Simulation summary

amorphous InGaZnO4 of low density (4.75 g/cm³), In atom (bonded to 5 O at 2.01 to 2.34 Å), defect-free, quenched sample 6 / r2SCAN with semicore states (remark: such values missed their lab check, which had only other elements; a learned potential made the glass) / QCC C_Q for In-115 -234 MHz